Calculated properties

When an In atom occupying an Au lattice site in Au1 Pt3 (P4/mmm) (12.5% In substitution) is calculated with r2SCAN+rVV10, the D(E) averaged from about 0.4 eV below to about 0.4 eV above EF is 1.146 states/eV per atom. We ran HSE12 on a neutral Pd-on-Bi antisite (5-fold site) in Sr2Pd4GeBi3 (P-4m2) (30-atom cell) and found that its D(E) averaged from about 0.4 eV below to about 0.4 eV above EF is 0.409 states/eV per atom. When Al1 Au1 Cu1 In1 Te4 (I4̄) is calculated with HSE, the directionally averaged hole effective mass (harmonic mean) is 0.187 m_e and the formation energy referenced to the I4̄2m phases of Cu₂InAlTe₄ and Au₂InAlTe₄ is -1.849 meV/atom. When a neutral P vacancy in a sheet of Ca1 P1 S3 (supercell size: 40 atoms, reference: pure elements) is calculated with r²SCAN, the ΔEf is 4.31 eV. We ran r²SCAN on a neutral native Se interstitial in Ge1 La3 Se2 (Immm) (30-atom simulation cell) and found that its D(E) averaged from about 0.4 eV below to about 0.4 eV above EF is 0.335 states/eV per atom. We ran TM on a (111)-oriented face-centered cubic Pt surface (slab thickness = 9.0 Å) and found that its D(E) averaged from about 0.2 eV below to about 0.2 eV above EF is 1.850 states/eV per atom. When a (112̄0)-oriented Co1 Cu4 Pt1 surface (P3̄m1) (slab thickness = 7.8 Å) is calculated with r²SCAN, the work function Φ is 4.52 eV. We ran r²SCAN on an Y atom occupying a Mg lattice site in Mg1 O2 (Pa3̄) (sublattice concentration 1/16) and found that its unit-cell parameter a is 4.882 angstrom, its mean distance between the dopant and its 6 nearest neighbours is 2.245 angstrom and its ΔV/V (per-atom volumes) is 2.965 %. We ran r²SCAN on melilite-type Sr₂CuSi₂O₇ and found that its maximum spin magnetic moment on a single atom is 0.708 Bohr magnetons. We ran HSE on a (110)-oriented Mo4 Ta5 surface (I4/mmm) (slab thickness = 20.4 Å) and found that its D(E) averaged from about 0.2 eV below to about 0.2 eV above EF is 0.559 states/eV per atom. We ran r²SCAN on a (001)-oriented C2 Fe1 Y2 surface (C2/m) (slab thickness = 5.6 Å) (remark: doubtful: the cell isn't fully relaxed) and found that its D(E) averaged from about 0.2 eV below to about 0.2 eV above EF is 0.671 states/eV per atom, its electron spin polarization in an energy window around EF is 44.67 % and its maximum spin magnetic moment on a single atom is 2.132 Bohr magnetons. When Cs2 H6 Li1 Mn1 (P3̄) is calculated with r²SCAN, the maximum spin magnetic moment on a single atom is 2.084 Bohr magnetons. When a (112̄0)-oriented rhombohedral perovskite PrAlO₃ surface (slab thickness = 5.3 Å) is calculated with GGA-PBEsol, the mean nearest-neighbor separation is 1.930 angstrom, the film thickness measured between the outermost atomic centers is 4.561 angstrom and the shortest interatomic distance is 1.819 angstrom. When C substituting for N (site 1 of 3) in In2NP (P3m1) (1 in 9) is calculated with r2SCAN+D3(BJ)-ATM, the substitution energy is 2.17 eV. When a (101̄0)-oriented S3 Sc2 surface (R3̄c) (slab thickness = 7.4 Å) is calculated with GGA-PBEsol, the E_vac − E_VBM is 6.32 eV. We ran vdW-DF on the (110) surface of ScHfCuGa (F-43m) (4.6 Å film) and found that its magnetization M is 0.00 μB per atom.